DFT results

r2SCAN+rVV10 gives Bi2AcO4Cl [P4/mmm] a volume of 18.2 Å3/atom.
DFT (r2SCAN) gives RbTiSe2 [R-3m] a density of 4.75 g/cc, an energy relative to the most stable decomposition products of 64 meV atom⁻¹, a cohesive energy Ec of 4.01 eV per atom and a N(EF) of 0.32 per eV per atom.
DFT (r2SCAN) gives MnBe4Zn [F-43m] a volume of 9.7 Å3/atom.
DFT (r2SCAN) predicts that LuFe4Si2 [Cmmm] has a maximum atomic magnetic moment μ_max of 2.45 μ_B, a μ_0M_s of 1.05 T, a magnitude of the spin polarisation of the Fermi-level density of states of 44 % and a ferromagnetic stabilization energy relative to the lowest competing magnetic order of 9 meV per magnetic atom.